DFT results

crystal & symmetry & case & functional & remark & lattice thermal conductivity along the a axis within a single 100 nm grain [W/(m K)] & κ$_L$ along b in a single 100 nm grain [W/(m K)] & c-axis lattice thermal conductivity of a single 100 nm grain [W/(m K)] \\
\hline
monoclinic wolframite-type CuWO4 & P2/c & at 300 K & r²SCAN & - & 4.9 & 4.5 & 5.2 \\
BiYSr$_2$O$_6$ & P2$_1$/c, No. 14 & absolute temperature 600 K & r²SCAN & - & 1.6 & 1.6 & 1.6 \\
HgCu$_2$SiSe$_4$ & Pmn2$_1$, No. 31 & absolute temperature 300 K & r²SCAN & - & 0.85 & 0.57 & 0.65 \\
RhAsS & Pca2$_1$, No. 29 & absolute temperature 600 K & r²SCAN & - & 8.1 & 7.1 & 9.1 \\
VCrMnSe$_4$ & Cm, No. 8 & absolute temperature 300 K & r²SCAN & metallic, and in good metals electrons carry most of the heat; the lattice part leaves out scattering by electrons, so may be too high & 2.2 & 3.1 & 1.9 \\
K3AuSe2 & R-3c & at 300 K & r2SCAN+rVV10 & - & 0.79 & 0.79 & 1.2 \\
SrI2 & Pnma & at 300 K & r2SCAN+rVV10 & - & 0.64 & 0.77 & 0.77 \\
fergusonite holmium niobate & - & absolute temperature 600 K & r²SCAN & - & 2.6 & 2.1 & 2.6 \\
CoAgF$_5$ & C2/c, No. 15 & absolute temperature 300 K & r2SCAN+U & - & 2.2 & 2.1 & 2.1 \\
SrBa$_3$Si$_2$ & Pmc2$_1$, No. 26 & absolute temperature 300 K & r²SCAN & - & 0.73 & 0.63 & 0.73 \\
Sc$_3$AsTe$_3$ & P6$_3$/m, No. 176 & absolute temperature 600 K & r2SCAN+rVV10 & metallic, and in good metals electrons carry most of the heat; the lattice part leaves out scattering by electrons, so may be too high & 0.67 & 0.67 & 1.9 \\
ScP$_5$ & P2$_1$/m, No. 11 & absolute temperature 300 K & r²SCAN & - & 5.0 & 7.5 & 7.3 \\
aluminum niobate & P2/c, No. 13 & absolute temperature 300 K & r²SCAN & - & 7.5 & 4.7 & 8.7 \\
ScY$_2$Na$_3$Se$_6$ & C2/m, No. 12 & absolute temperature 300 K & r2SCAN+rVV10 & - & 3.5 & 3.2 & 1.6 \\
ordered Ba$_{0.5}$Ca$_{0.5}$O & Pnma & for T = 600 K & r²SCAN & - & 1.5 & 2.2 & 1.5 \\
CaSrTe$_2$ & P4/mmm, No. 123 & absolute temperature 600 K & r2SCAN+rVV10 & - & 2.6 & 2.6 & 2.4 \\
Ba2ZnSbN & P21/m & at 300 K & r2SCAN+rVV10 & - & 1.4 & 2.4 & 1.1 \\
strontium thiogallate & I422, No. 97 & absolute temperature 300 K & r²SCAN & - & 1.4 & 1.4 & 5.4 \\
BaAg2SnSe4 & I222 & at 300 K & r2SCAN+rVV10 & - & 0.58 & 0.40 & 0.37 \\
manganese phosphorus trisulfide & R$\bar{3}$, No. 148 & absolute temperature 300 K & r2SCAN+rVV10 & - & 4.1 & 4.1 & 0.79 \\
Mn$_2$Sr$_3$O$_6$ & R$\bar{3}$c, No. 167 & absolute temperature 600 K & r2SCAN+U & - & 2.2 & 2.2 & 3.2 \\
Cd$_4$MgSe$_5$ & I$\bar{4}$, No. 82 & absolute temperature 300 K & r2SCAN+rVV10 & - & 1.8 & 1.8 & 1.7 \\
CaBaTe$_2$ & R$\bar{3}$m, No. 166 & absolute temperature 300 K & r2SCAN+rVV10 & - & 3.1 & 3.1 & 3.5 \\
delafossite ScAgO$_2$ & - & absolute temperature 300 K & r²SCAN & - & 14 & 14 & 16 \\
Cr$_2$CoSeS$_3$ & Imm2, No. 44 & absolute temperature 300 K & r²SCAN & - & 7.1 & 7.1 & 6.1 \\
PdNiF$_6$ & R$\bar{3}$, No. 148 & absolute temperature 600 K & r2SCAN+U & - & 4.2 & 4.2 & 5.9 \\
In$_2$CuPS$_2$ & I$\bar{4}$m2, No. 119 & absolute temperature 600 K & r²SCAN & - & 2.2 & 2.2 & 1.4 \\
MgSrB$_2$O$_5$ & P2$_1$/c, No. 14 & absolute temperature 300 K & r²SCAN & - & 1.4 & 2.2 & 2.0 \\
double perovskite OsLa$_2$NaO$_6$ & - & absolute temperature 300 K & r²SCAN & - & 2.3 & 2.1 & 2.2 \\
magnesium molybdate & Cmcm, No. 63 & absolute temperature 300 K & r²SCAN & - & 6.9 & 5.1 & 5.1 \\
Ag$_2$K$_2$GeS$_4$ & Fddd, No. 70 & absolute temperature 300 K & r²SCAN & - & 0.73 & 0.38 & 0.49 \\
yttrium thiophosphate & I4$_1$/acd, No. 142 & absolute temperature 300 K & r²SCAN & - & 1.1 & 1.1 & 1.2 \\